* H-passivated Si(110) (one H per top Si atom) in which 0.8 H/nm² have been swapped for I, removal of one surface atom as SiI(g), 1.25 nm^2 surface supercell: HSE06//r2SCAN+rVV10 (remark: not checked against measurements; an upper bound) removal energy (at the easiest site found, with any ligands taken from the surface) 5.44 eV
* GaN(10-10) terminated by one F per top Ga and one H per top N, with 3.0 N/nm² substituted by 3 F apiece, removal of one surface atom as GaF3(g), 0.99 nm^2 surface supercell: r2SCAN+rVV10 (remark: not checked against measurements; a rebuilt layer, which a real surface needn't reach; an upper bound) removal energy (at the easiest site found, with any ligands taken from the surface) 2.99 eV
* H-capped 4H-SiC(0001) with 9.2 H per nm² swapped for Cl (one H on every top Si before exchange), removal of one surface atom as SiCl4(g), 0.98 nm^2 surface supercell: rev-vdW-DF2//r2SCAN+rVV10 (remark: not checked against measurements; a rebuilt layer, which a real surface needn't reach; an upper bound; on the hexagonally stacked one of this polytype's two terraces) removal energy (at the easiest site found, with any ligands taken from the surface) 6.97 eV
* hydroxylated α-quartz SiO<sub>2</sub>(0001) (9.7 geminal silanols per nm²) with 6.3 OH per nm² exchanged for Cl, removal of one surface atom as SiCl4(g), 1.44 nm^2 surface supercell: rev-vdW-DF2//r2SCAN+rVV10 (remark: not checked against measurements; a rebuilt layer, which a real surface needn't reach; an upper bound) removal energy (at the easiest site found, with any ligands taken from the surface) 1.61 eV
* (111)-oriented bixbyite-phase Y<sub>2</sub>O<sub>3</sub> with HBr adsorbed on its previously bare surface at an areal density of 9.3 nm⁻², removal of one surface atom as H2O(g), 1.94 nm^2 surface supercell: RPBE//r2SCAN+rVV10 (remark: not checked against measurements; a rebuilt layer, which a real surface needn't reach; an upper bound) removal energy (at the easiest site found, with any ligands taken from the surface) 0.29 eV
* rearranged form of bare monoclinic ZrO2(001), after replacing 5.6 O per nm² by 2 Br each, removal of one surface atom as ZrBr4(g), 1.07 nm² cell: rev-vdW-DF2//r2SCAN+rVV10 (remark: not checked against measurements; a rebuilt layer, which a real surface needn't reach; an upper bound) removal energy (at the easiest site found, with any ligands taken from the surface) 1.91 eV
* bare GaAs(110) following bromine adsorption, 4.4 × 10¹⁴ cm⁻² Br added, removal of one surface atom as GaBr3(g), 1.35 nm^2 surface supercell: rev-vdW-DF2//r2SCAN+rVV10 (remark: not checked against measurements; a rebuilt layer, which a real surface needn't reach; an upper bound) removal energy (at the easiest site found, with any ligands taken from the surface) 2.80 eV
* reconstructed hydroxylated (0001) surface of hexagonal La<sub>2</sub>O<sub>3</sub>, carrying OH groups, following adsorption of 3.3 HCl per nm², removal of one surface atom as LaCl3(g), 1.20 nm^2 surface supercell: RPBE//r2SCAN+rVV10 (remark: not checked against measurements; a rebuilt layer, which a real surface needn't reach; an upper bound) removal energy (at the easiest site found, with any ligands taken from the surface) 3.79 eV
* HF-covered rutile GeO<sub>2</sub>(110) (1.9 HF/nm², initially bare), removal of one surface atom as H2O(g), 1.07 nm^2 surface supercell: HSE06//r2SCAN+rVV10 (remark: not checked against measurements; an upper bound; sensitive to the slab's thickness) removal energy (at the easiest site found, with any ligands taken from the surface) 3.58 eV
* N-covered Nb(110) at a coverage of 19.6 N atoms/nm², starting from the clean surface, removal of one surface atom as Nb(g), 0.92 nm^2 surface supercell: RPBE//r2SCAN+rVV10 (remark: not checked against measurements; an upper bound) removal energy (at the easiest site found, with any ligands taken from the surface) 7.11 eV
* initially bare InP(110), after adsorbing 8.2 O per nm², removal of one surface atom as PO(g), 1.47 nm² cell: rev-vdW-DF2//r2SCAN+rVV10 (remark: not checked against measurements; a rebuilt layer, which a real surface needn't reach; an upper bound) removal energy (at the easiest site found, with any ligands taken from the surface) 4.35 eV
* InGaZnO<sub>4</sub> (amorphous, initially bare) after HCl adsorption to a surface coverage of 6.0 per square nanometer, removal of one surface atom as ZnCl2(g), 1.16 nm^2 surface supercell: RPBE//r2SCAN+rVV10 (remark: not checked against measurements; a rebuilt layer, which a real surface needn't reach; an upper bound; one patch of a glass that a learned potential made) removal energy (at the easiest site found, with any ligands taken from the surface) 0.62 eV
* (100) surface of Si<sub>0.5</sub>Ge<sub>0.5</sub>, reconstructed p(2×2) with buckled dimers and initially bare, after adsorbing 6.5 Cl per square nanometre, removal of one surface atom as GeCl4(g), 1.23 nm^2 surface supercell: rev-vdW-DF2//r2SCAN+rVV10 (remark: not checked against measurements; an upper bound; one random arrangement of the alloy) removal energy (at the easiest site found, with any ligands taken from the surface) 6.21 eV